{"compound": "Ir(001) on Sn-ended SrSnO3(010) (orthorhombic perovskite structure)", "method": "r2SCAN+rVV10 with HSE06 band edges", "electron barrier height [eV]": 1.26}
{"compound": "interfacial Si occupying the Ga site in the TiN(111)/GaN(10-10) junction", "system": "areal density 3.03 × 10¹⁴ cm⁻²", "method": "DFT-HSE06", "remark": "another sort of site lies lower; the reference site may not be converged; a lone dopant may differ; an idealized interface; the same calculation in r2SCAN failed its lab check on Si and Ge", "interface segregation energy with respect to a bulk-like site in GaN [eV]": -2.23}
{"compound": "orthorhombic RbO(011)/cubic TmN(100) interface", "method": "r2SCAN+rVV10 with HSE06 band edges", "remark": "4f levels left out", "valence-band offset (film minus the substrate) [eV]": 0.39, "conduction-band offset (film minus the substrate) [eV]": 2.96}
{"compound": "cubic ThP(100)/orthorhombic La3TaO7(001)", "method": "r2SCAN+rVV10", "minimum distance across the interface d_min [Å]": 2.37, "interface dipole Δ [eV]": 0.13}
{"compound": "NiZn/β-Ga2O3(100) contact", "method": "DFT-r2SCAN", "interface energy per unit area [J/m²]": 0.40}
{"compound": "TiNi/BeTe(001) contact", "method": "r2SCAN with HSE06 band edges", "remark": "this method failed its lab check", "electron barrier height [eV]": 1.47, "hole barrier height [eV]": 0.94}
{"compound": "Au(001)/baddeleyite-type ZrO2(−111)", "method": "r2SCAN+rVV10", "remark": "this method failed a lab check: a work of adhesion's change between two substrates", "ideal work of separation [J/m²]": 0.83, "Wad (capped at 2γ_metal) [J/m²]": 0.83, "contact angle [deg]": 114}
{"compound": "Pd3Ir on amorphous ZrO2", "method": "DFT-r2SCAN", "remark": "a learned potential made the glass", "work function Φ of the detached electrode [eV]": 4.752, "unrelaxed work of separation [J/m²]": 1.285}